Q: What does r²SCAN+U give for TmVO4 (I41/amd) (temperature: 300)?
A: The κL along c at 300 K (r2SCAN+U, phonon BTE) is 8.38 W/(m·K).